According to DFT-LDA, the (10-10) surface of Sc2Pb (P63/mmc) (17.8 Å film) has a density of states within about 0.2 eV of the Fermi energy of 1.601 states/eV per atom.